First-principles data

[RPBE at r2SCAN's lattice] corundum (aluminum(III) oxide), N incorporated on the O sublattice next to F incorporated on the O sublattice, charge 0, C1 symmetry: interatomic distance d_N–Al from the defect N, averaged over 4 adjacent Al atoms = 1.859 angstrom, interatomic distance d_F–Al from the defect F, averaged over 2 adjacent Al atoms = 1.898 angstrom